compound & symmetry & case & method & result \\
\hline
ZnCo$_4$Sc$_5$ & No. 123 & - & DFT-r2SCAN & d$_{NN}$(Sc–Co) 2.68 angstrom; d$_{NN}$(Sc–Zn) 2.90 angstrom \\
ZnHg$_2$Br$_6$ & No. 15 & - & r²SCAN+rVV10 & Hg 5d orbital occupancy per atom 10; occupied Hg 5d band center relative to the valence band maximum -5.63 eV; Zn 3d orbital occupancy per atom 10; occupied Zn 3d band center relative to the valence band maximum -5.72 eV; Br 4p orbital occupancy per atom 5.5; occupied Br 4p band center relative to the valence band maximum -1.62 eV \\
Zn$_9$Ag$_2$Sr & No. 166 & - & DFT-r2SCAN & compression modulus 80 GPa \\
ZrIn$_2$CaO$_6$ & No. 146 & - & r²SCAN + SOC & r2SCAN+SOC band gap 3.35 eV \\
filled skutterudite Fe$_4$LaP$_{12}$ & - & - & DFT-r2SCAN & imaginary part of the dielectric constant due to interband transitions at 0.5 eV 12; imaginary part of the dielectric constant due to interband transitions at 0.75 eV 3.9; imaginary part of the dielectric constant due to interband transitions at 1 eV 3.1; imaginary part of the dielectric constant due to interband transitions at 1.25 eV 2.0; imaginary part of the dielectric constant due to interband transitions at 1.5 eV 2.1; imaginary part of the dielectric constant due to interband transitions at 2 eV 9.7 \\
C$_{12}$H$_{10}$BrCuN$_6$ & No. 2 & - & r²SCAN+rVV10 & elastic tensor component C$_{11}$ 19.2 GPa; elastic tensor component C$_{12}$ 11.1 GPa; elastic tensor component C$_{13}$ 9.8 GPa; elastic tensor component C$_{22}$ 41.5 GPa; elastic tensor component C$_{23}$ 29.9 GPa; elastic tensor component C$_{33}$ 42.5 GPa \\
ZrCo4Zn & F-43m & - & DFT-r2SCAN & average net Bader charge per Zr atom 1.55 e; average net Bader charge per Co atom -0.41 e; average net Bader charge per Zn atom 0.07 e \\
GaIrNiMg & No. 216 & - & DFT-r2SCAN & N(E$_F$) including spin-orbit coupling 0.34 per eV per atom \\
SrCeNi2Ge4 & Amm2 & - & DFT-r2SCAN & net magnetic moment μ 0.0 μB/atom \\
Nb$_5$TaC$_6$ & No. 12 & - & DFT-r2SCAN & elastic tensor component C$_{44}$ 249 GPa; elastic tensor component C$_{55}$ 245 GPa; elastic tensor component C$_{66}$ 215 GPa; elastic tensor component C$_{15}$ -44.6 GPa; elastic tensor component C$_{25}$ 45.1 GPa; elastic tensor component C$_{35}$ 0.4 GPa \\
Ta$_2$ScMgN$_4$ & No. 10 & - & DFT-r2SCAN & size of the Sc NMR quadrupolar coupling C$_Q$ 1.04 MHz; highest nuclear quadrupole resonance frequency of scandium 0.206 MHz \\
NbCaSbO$_6$ & No. 163 & 121Sb Mössbauer resonance & DFT-r2SCAN & Sb IS vs. InSb 8.16 mm/s; quadrupolar coupling constant at the Sb nucleus -0.88 mm/s; electric field gradient (EFG) V$_{zz}$ at antimony nuclei 2.00 ×10²¹ V/m²; η$_Q$(Sb) 0.00 \\
Zn$_3$Cs$_2$SiP$_4$ & No. 21 & - & DFT-r2SCAN & hole effective mass along c 0.56 m₀; effective mass of holes in the a direction 0.61 m₀; b-axis hole effective mass 3.3 m₀ \\
NpFrSe$_2$ & No. 194 & - & r²SCAN+rVV10 & E above hull 0.0 meV per atom; ρ$_{calc}$ 7.39 g/cm³; DFT+SOC formation energy -1.712 eV per atom \\
C$_{12}$H$_{10}$Br$_2$CdN$_4$S$_2$ & No. 15 & - & r²SCAN+rVV10 & elastic tensor component C$_{11}$ 40.2 GPa; elastic tensor component C$_{12}$ 12.0 GPa; elastic tensor component C$_{13}$ 11.5 GPa; elastic tensor component C$_{22}$ 74.5 GPa; elastic tensor component C$_{23}$ 14.5 GPa; elastic tensor component C$_{33}$ 22.6 GPa \\
AgFr$_2$SbI$_6$ & No. 225 & - & r²SCAN+rVV10 & average net Bader charge per Fr atom 0.85 e; average net Bader charge per Ag atom 0.40 e; average net Bader charge per Sb atom 1.01 e; average net Bader charge per I atom -0.52 e \\
Pd$_{15}$VMg$_4$ & No. 123 & - & DFT-r2SCAN & average net Bader charge per Mg atom 1.62 e; average net Bader charge per V atom 1.30 e; average net Bader charge per Pd atom -0.52 e \\
Cu$_2$La$_2$Sr & No. 127 & - & DFT-r2SCAN & La 5d orbital occupancy per atom 2.6; centroid of the occupied La 5d PDOS (E$_F$ = 0) -1.45 eV; La 4f orbital occupancy per atom 0.1; centroid of the occupied La 4f PDOS (E$_F$ = 0) -1.43 eV; Cu 3d orbital occupancy per atom 9.7; centroid of the occupied Cu 3d PDOS (E$_F$ = 0) -3.14 eV \\
ZnNiMg & No. 107 & - & DFT-r2SCAN & average atomic basin volume of magnesium from Bader analysis 5.8 Å3; average atomic basin volume of nickel from Bader analysis 19.0 Å3; average atomic basin volume of zinc from Bader analysis 17.5 Å3 \\
Pa$_2$SrBa$_3$N$_6$ & No. 12 & - & DFT-HSE06 & calculated minimum vertical gap between the valence and conduction bands 0.90 eV; bandgap calculated with spin–orbit coupling (SOC) 0.74 eV; calculated direct gap E$_g$,dir with spin-orbit coupling included 0.74 eV \\
(VO)3(AsO4)2·2H2O & P-1 & - & r²SCAN+U shifted to the HSE06 gap & direct absorption onset at α = 1 μm⁻¹ 3.11 eV; calculated absorption onset relative to the band gap 0.31 eV; direct absorption onset at α = 10 μm⁻¹ 3.30 eV; α at 589 nm (direct transitions only) 0.00 per μm; theoretical maximum power conversion efficiency of a 0.5 μm thick solar cell from direct absorption 4.2 % \\
Na$_3$YB$_2$O$_6$ & No. 14 & - & DFT-r2SCAN & d$_{NN}$(B–O) 1.37 angstrom; d$_{NN}$(Y–O) 2.24 angstrom; d$_{NN}$(Na–O) 2.27 angstrom \\
AlK$_2$RbAs$_2$ & No. 72 & - & r²SCAN+rVV10 & average atomic basin volume of rubidium from Bader analysis 30.7 Å3; average atomic basin volume of potassium from Bader analysis 25.5 Å3; average atomic basin volume of aluminum from Bader analysis 8.4 Å3; average atomic basin volume of arsenic from Bader analysis 50.6 Å3 \\
Pd$_2$SrB$_2$C & No. 139 & - & DFT-r2SCAN & d$_{NN}$(B–C) 1.46 angstrom; d$_{NN}$(Pd–B) 2.27 angstrom; d$_{NN}$(Sr–C) 2.79 angstrom \\